adsorbed OOH on Me-amd-precovered (3.1 nm⁻²) Ru(0001), 1.59 nm² cell, Me-amd: N,N'-dimethylacetamidinate
functional: RPBE//rev-vdW-DF2
remark: the same calculation in rev-vdW-DF2 missed its lab check on clean surfaces; an adsorbed state may be short-lived; a bond is so stretched that an adsorbate may be little more than its pieces; includes a transfer of charge that depends on the cell, and is probably overstated; the clean surface was searched harder than the layer; the clean surface's cell may differ in width
ΔE_ads relative to the clean surface (positive = weaker adsorption): 0.69 eV

IrF6 on F-precovered Ir(211) (11.0 F/nm²), lateral cell area: 1.09 nm²
functional: optB88-vdW//rev-vdW-DF2
remark: the same calculation in rev-vdW-DF2 missed its lab check on clean surfaces; the layer rearranges into a higher form than its reference, and a lower one may exist; an adsorbed state may be short-lived; it binds differently on the clean surface
ΔE_ads relative to the clean surface (positive = weaker adsorption): 2.33 eV